We ran HSE on Zr5O2N in C2/c, monoclinic and found that its computed band gap is 0.00 eV.
We ran r²SCAN on ScCoPt2 in P4/mmm and found that its computed band gap is 0.00 eV.
When CoPr2BaS5 in I4/mcm, tetragonal is calculated with HSE (remark: 4f levels left out), the computed band gap is 2.27 eV.
When Ca4BiO13P3 in P21/m, monoclinic is calculated with HSE, the computed band gap is 5.31 eV.
We ran HSE on Rb3ClF2 in Immm and found that its computed band gap is 6.40 eV.
When CsScCl4 in Pbcn is calculated with HSE, the computed band gap is 5.61 eV.
When Mn7BiO12 in Cm, monoclinic is calculated with HSE, the computed band gap is 0.54 eV.
When Co17Hf2 in R-3m, rhombohedral is calculated with r²SCAN, the computed band gap is 0.00 eV.